Crystal	Symmetry	Method	Result
tetragonal Ti2Pt9Au	P4/mmm, no. 123	r²SCAN	mean Bader charge (Ti) 1.70 e; mean Bader charge (Pt) -0.38 e; mean Bader charge (Au) -0.01 e
orthorhombic Sc6ZrIn5	Immm, no. 71	r²SCAN	mean Bader charge (Sc) 1.27 e; mean Bader charge (Zr) -0.18 e; mean Bader charge (In) -1.49 e